Calculated properties

| Compound | Symmetry | expt. | Method | Lattice constant a [Å] | Lattice constant c [Å] | Density [g/cm³] | Mean distance to the nearest neighbour [Å] |
|---|---|---|---|---|---|---|---|
| SrRuO3 | I4/mcm | SrRuO3 (orthorhombic, Pnma): density = 6.484 g/cm³ | PBEsol | 5.489 | 7.911 | 6.597 | 2.086 |